Simulation summary

W (Pm-3n), migration of the fluorine interstitial, F2 atmosphere at 1 bar, treated as a dilute solid solution with no compound precipitation
functional: PBEsol + harmonic transition-state theory on rescaled r²SCAN geometries and vibrations
remark: not checked against measurements
common logarithm of the permeability coefficient in atoms per metre per second at 100 °C: -18.8
common logarithm of the permeability coefficient in atoms per metre per second at 400 °C: -2.6
common logarithm of the permeability coefficient in atoms per metre per second at 800 °C: 5.0